amorphous InGaO_x (In/Ga = 3/1), O atom (bonded to 2 In and 2 Ga; 3.77 Å from the defect) at interstitial H (charge -1; as a hydroxyl; nearest metals Ga at 2.3 Å, In at 2.4 Å, Ga at 2.6 Å, In at 2.6 Å and In at 3.4 Å) by HSE06 on r2SCAN geometries (remark: such values missed their lab check; a learned potential made the glass; it may ionize in a larger cell; metals trap two of the electrons, and in HSE06 such forms are almost never as stable as charge +1) → quadrupole coupling C_Q of ¹⁷O 3.27 MHz